Computed values

formula & space group & case & method & formation energy [eV] \\
\hline
orthorhombic ZnSiO3 & Pnma & V_O^× center (4-fold site), 40-atom supercell, referenced to the pure elements & DFT-PBEsol & 5.50 \\
monoclinic Hg2TeBr3 & P2_1/c & V_Te^× center, 24-atom supercell, referenced to the pure elements & rVV10 & 1.29 \\